{"formula": "adsorbate-free Al(100)", "case": "recoil ejection of Al from the surface, E_recoil = 4.473 eV, directed along the outward normal, on the topmost Al (8 Al–Al bonds to the slab), A_cell = 1.27 nm², T = 0 K, single run", "xc": "r2SCAN molecular dynamics", "magnetic moment within the Al's atomic spheres (at 83.69 fs) [μB]": 0.00, "magnetic moment within the Al's atomic spheres (at 105.64 fs) [μB]": 0.00}